Calculated properties

* RuPt (space group No. 123): GGA-PBEsol formation energy 0.1 eV per atom
* MoSiC2 (space group No. 160), neutral missing Si atom (VSi), 28-atom simulation cell, with respect to the elemental phases: SevenNet-0 (machine-learned potential) formation energy 4.9 eV
* Cs2Ga2As2O (space group C2/m): r²SCAN formation energy -1.0 eV per atom
* FeRhS4 (space group No. 14), (0 1 0) face, t_film = 11.0 Å: r²SCAN mean distance to the nearest neighbour 2.199 Å, distance between the film's outermost nuclei 9.670 Å, shortest distance between two atoms 2.145 Å
* Mn3Co2 (space group No. 15), (0 0 1) face, t_film = 11.7 Å: LDA (remark: doubtful) magnetic moment 0.5 μB per atom
* VCrFe2 (space group F-43m), Mo substituting for Cr, 1 in 8: GGA-PBEsol lattice constant a 5.656 Å, mean distance from the doped site to its 8 nearest neighbours 2.494 Å, change in volume per atom 1.281 %
* AcZnPO (space group No. 166): HISS+SOC theoretical widest gap near the Fermi level 2.097 eV, theoretical gap between filled and empty levels 2.097 eV
* Ta2Mo3 (space group No. 139), neutral missing Mo atom (VMo) (14-fold site), supercell size: 25 atoms: GGA-PBEsol density of states within about 0.4 eV of the Fermi level 0.707 states/eV per atom
* WMo2VSe8 (space group No. 156), neutral missing Se atom (Va_Se) (site 5 of 8), supercell size: 36 atoms: PBEsol+DMFT largest lasting moment of a d shell in the paramagnet 0.595 μB, largest instantaneous moment of a d shell 1.877 μB
* RbK3Au2Sb2 (space group Pm): HSE theoretical widest gap near the Fermi level 1.473 eV, theoretical gap between filled and empty levels 1.473 eV
* Sr4Zn (space group No. 139), neutral interstitial O (O_i), supercell size: 25 atoms: HSE density of states within about 0.4 eV of the Fermi level 0.867 states/eV per atom
* MnPdCu4 (space group F-43m): PBEsol+DMFT largest lasting moment of a d shell in the paramagnet 3.890 μB, largest instantaneous moment of a d shell 3.974 μB